L12-ordered CuPt₃ was studied in MEAM (force field), where its enthalpy of mixing ΔH_mix with respect to pure Fm-3m platinum and Fm-3m copper equals -139.2 meV atom⁻¹.